Relaxed structures from a DFT study of N on O's site next to Sc on Hf's site in HfO2 (Pca21); on the O site with 3 Hf at a mean 2.10 Å

They can include metastable forms, forms that only their symmetry keeps from distorting, and reference structures, such as a clean host or a free molecule. Many lattices were held, and may come from another functional. Learned potentials proposed many of the starting structures, and made any amorphous part.

A supercell with the defect (47 Hf, 1 N, 95 O and 1 Sc atoms, charge +3, net moment 1 μB), relaxed in HSE06:
144
Lattice="-5.2461 -10.0602 5.0588 -5.2461 5.0301 -10.1176 5.2461 -5.0301 -10.1176" pbc="T T T"
Hf -0.104 -1.037 -17.89
O -1.33 -4.819 -16.45
O -1.311 0.117 -16.516
O -2.711 -2.739 -15.744
Hf -2.416 -6.207 -15.164
Sc -2.609 -0.674 -15.173
Hf 0.275 -4.06 -15.103
N -1.585 -2.713 -15.014
O -3.864 -5.264 -13.9
O -1.218 -4.908 -13.852
O -1.215 0.202 -13.898
O -1.892 -2.296 -13.763
O -3.911 -0.099 -13.829
O -4.547 -7.927 -13.356
O -1.924 -7.228 -13.367
O -4.481 -2.863 -13.381
O 0.685 -2.843 -13.406
Hf -2.776 -8.896 -12.635
Hf -5.444 -6.267 -12.618
Hf -0.179 -6.269 -12.583
Hf -2.864 -3.998 -12.565
Hf 2.45 -3.836 -12.633
Hf -0.097 -1.115 -12.625
Hf -2.814 1.238 -12.584
O -4.039 -10.301 -11.4
O -1.408 -9.88 -11.367
O -4.042 -5.243 -11.378
O 1.2 -5.206 -11.381
O 3.826 -4.814 -11.401
O -4.035 -0.184 -11.351
O -1.41 0.165 -11.397
O -1.436 -4.899 -11.344
O -0.778 -2.23 -10.992
O -3.351 -2.855 -10.893
O 1.889 -2.837 -10.86
O -3.323 -7.914 -10.837
O -5.956 -7.228 -10.83
O -0.702 -7.23 -10.798
O -5.964 -2.185 -10.841
O -3.337 2.187 -10.808
Hf -2.443 -11.25 -10.109
Hf -5.046 -8.893 -10.119
Hf 0.194 -8.906 -10.09
Hf -2.449 -6.241 -10.063
Hf 2.787 -6.193 -10.124
Hf -5.091 -3.861 -10.103
Hf 0.148 -3.854 -10.121
Hf -2.467 -1.17 -10.117
Hf -5.078 1.191 -10.108
O -3.827 -10.244 -8.857
O -3.834 -5.218 -8.857
O 1.41 -5.215 -8.858
O -6.463 -4.842 -8.858
O 4.021 -4.791 -8.928
O -6.466 0.191 -8.864
O -1.225 0.189 -8.877
O -1.197 -9.874 -8.837
O -1.209 -4.847 -8.844
O -3.845 -0.167 -8.844
O -1.897 -2.188 -8.353
O -1.91 -12.217 -8.294
O -4.517 -7.882 -8.317
O 0.791 -7.882 -8.253
O -7.161 -7.179 -8.284
O -1.885 -7.211 -8.28
O 3.39 -7.169 -8.264
O -4.519 -2.861 -8.322
O 0.721 -2.834 -8.346
O -7.143 -2.162 -8.313
O -4.563 2.19 -8.28
Hf 2.539 -8.924 -7.681
Hf -0.155 -11.208 -7.564
Hf -2.784 -8.878 -7.577
Hf -5.407 -6.195 -7.591
Hf -0.16 -6.201 -7.589
Hf -2.784 -3.869 -7.581
Hf -8.042 -3.848 -7.603
Hf 2.429 -3.841 -7.612
Hf -5.398 -1.197 -7.595
Hf -0.18 -1.149 -7.61
Hf -2.808 1.187 -7.589
O 1.154 -5.138 -6.35
O -4.038 -10.238 -6.325
O 1.257 -10.038 -6.3
O -1.425 -9.872 -6.3
O -9.266 -5.182 -6.338
O -4.027 -5.228 -6.327
O -1.418 -4.87 -6.313
O -6.641 -4.814 -6.329
O -3.962 -0.262 -6.325
O -1.406 0.203 -6.338
O -0.697 -12.181 -5.765
O -3.298 -7.897 -5.771
O -5.952 -7.199 -5.789
O -0.567 -7.214 -5.758
O -3.311 -2.886 -5.769
O -8.589 -2.788 -5.819
O -5.933 -2.154 -5.764
O -0.701 -2.163 -5.812
O -3.495 2.197 -5.783
O 1.964 -2.933 -5.728
Hf 0.185 -13.867 -5.104
Hf -7.66 -6.185 -5.075
Hf -5.056 -3.866 -5.056
Hf -2.412 -1.203 -5.066
Hf -2.474 -11.24 -5.048
Hf -5.072 -8.86 -5.038
Hf 0.068 -8.937 -4.953
Hf -2.441 -6.205 -5.042
Hf 0.112 -3.816 -5.019
O -3.847 -10.239 -3.803
O -1.237 -9.901 -3.769
O -9.08 -5.198 -3.842
O -3.832 -5.237 -3.796
O -1.233 -4.854 -3.782
O -6.459 -4.849 -3.794
O -3.834 -0.224 -3.78
O -1.229 0.191 -3.805
O -7.175 -7.194 -3.258
O -1.878 -7.243 -3.268
O -1.904 -2.185 -3.256
O -1.929 -12.23 -3.248
O -4.542 -7.888 -3.244
O -4.539 -2.882 -3.231
O 0.702 -2.801 -3.239
Hf -2.813 -8.894 -2.505
Hf -5.428 -6.205 -2.518
Hf -0.174 -6.207 -2.509
Hf -2.796 -3.866 -2.523
Hf -0.18 -1.14 -2.517
O -4.032 -10.273 -1.267
O -1.413 -9.891 -1.258
O -4.037 -5.226 -1.256
O -1.404 -4.847 -1.264
O -3.35 -7.893 -0.726
O -6.009 -7.232 -0.732
O -3.318 -2.866 -0.7
O -0.699 -2.133 -0.691
Hf -2.46 -11.241 0.019
Hf -5.08 -8.896 0.005
Hf -2.45 -6.225 -0.013
O -3.842 -10.227 1.255
O -3.82 -5.237 1.269
O -4.547 -7.869 1.81
